Simulation summary

[optB88-vdW//r2SCAN+rVV10] amorphous SiO2 with 4.1 OH/nm², Mo(CO)6 adsorbed on a full inhibitor layer of (dimethylamino)dimethyl(octyl)silane (bound by SiMe2(nOct)(NMe2) + H* → SiC10H23* + C2H7N; 2.8 per nm²), simulation cell cross-section 1.45 nm² (remark: not checked against measurements; one patch of a glass that a learned potential made; the slab has a lower form): molecular adsorption energy (negative if bound) = -0.98 eV
[optB88-vdW//r2SCAN+rVV10] clean W(110), pentakis(dimethylamido)tantalum adsorbed on a full inhibitor layer of aniline (bound by aniline → C6H6N* + ½ H2; 2.7 per nm²), simulation cell cross-section 1.48 nm² (remark: not checked against measurements): molecular adsorption energy (negative if bound) = -1.22 eV
[rev-vdW-DF2//r2SCAN+rVV10] clean Ru(0001), bis(cyclopentadienyl)cobalt adsorbed on a full inhibitor layer of acetic acid (bound by AcOH → C2H3O2* + ½ H2; 7.6 per nm²), less one molecule per cell,, simulation cell cross-section 1.57 nm² (remark: not checked against measurements): molecular adsorption energy (negative if bound) = -0.34 eV
[rev-vdW-DF2//r2SCAN+rVV10] bare TiN(100), tricarbonyl(trimethylenemethane)ruthenium adsorbed on a full inhibitor layer of benzoic acid (bound by PhCOOH → C7H5O2* + ½ H2; 5.6 per nm²), less one molecule per cell,, 1.78 nm² cell (remark: not checked against measurements): molecular adsorption energy (negative if bound) = -0.33 eV
[rev-vdW-DF2//r2SCAN+rVV10] amorphous HfO2 with 6.7 OH/nm², acetone adsorbed, simulation cell cross-section 1.19 nm² (remark: not checked against measurements; one patch of a glass that a learned potential made): molecular adsorption energy (negative if bound) = -0.89 eV
[optB88-vdW//r2SCAN+rVV10] bare Cu(111), HfCl4 adsorbed on a full inhibitor layer of CF3C2H4SH (bound by CF3C2H4SH → C3H4SF3* + ½ H2; 6.1 per nm²), 1.48 nm² cell (remark: not checked against measurements): molecular adsorption energy (negative if bound) = -0.49 eV